Task: estimate the MACE-MPA-0 (machine-learned potential) result for the (110) surface of Y2Sc3N5 (I4/mmm) (4.7 Å film).
Answer: surface energy per unit area 0.92 J/m^2

Q: What does DFT-LDA give for a sheet of ZrAsBr (P3m1) (2 layers) (remark: doubtful)?
A: The IP is 4.98 eV.